Crystal  System  Functional  Remark  Bond distance R(Ru–H) [Å]  Distance from Ru to its nearest bonded Al neighbour [Å]  Longest Ru–Al bond length [Å]  Shortest Ru–Ru bond [Å]  Longest Ru–Ru bond length [Å]  Distance from surface Ru to the bonded C atom of the adsorbate [Å]
clean (110) surface of RuAl  surface Ru atom (bonded to H, 6 Al and 4 Ru, and to C of the adsorbate; 0.1 Å above the adsorbate-free surface's top heavy atom; one of 2 alike) beside intact adsorbed NiCp2, adsorbed at a surface density of 1.00 × 10¹⁴ per cm²  r2SCAN+rVV10  partly dissociated, with a bond stretched by over 18%  1.85  2.55  2.63  2.92  3.07  2.26